First-principles data

crystal	space group	functional	result
C2N2Ti3V	R3m	PET-OMAD-S (machine-learned potential)	formation energy -1.33 eV per atom
BGaP2	R3m	MACE-MPA-0 (machine-learned potential)	average volume per atom 15.8 Å3/atom